formula  space group  system  theory  remark  result
4H-carborundum  P6₃mc, no. 186  pair made of a Cl atom occupying a C lattice site and an As atom occupying a Si lattice site, 4H polytype, charge -1, spin 1/2, on the hexagonal site of C and the hexagonal site of Si, about C1 symmetry, nucleus: As with 3 C at 1.91 Å and 3 Si at 2.52 to 2.53 Å, part of the defect, 4.18 Å from the atom with the most spin  HSE06 hybrid DFT  -  quadrupole coupling eQVzz/h of ⁷⁵As -204 MHz; field-gradient asymmetry η 0.05; net spin on the atom (in its Voronoi cell) 0.000 electrons
zinc-blende gallium monoarsenide  F4̄3m, no. 216  pair made of an O atom occupying an As lattice site and a N atom occupying an As lattice site, charge 0, spin 1/2, about Cs symmetry, nucleus: As with 4 Ga at 2.45 to 2.48 Å, 5.65 Å from the atom with the most spin  r2SCAN on HSE06 geometries  this charge is never the stable one  quadrupole coupling eQVzz/h of ⁷⁵As 17.7 MHz; net spin on the atom (in its Voronoi cell) 0.017 electrons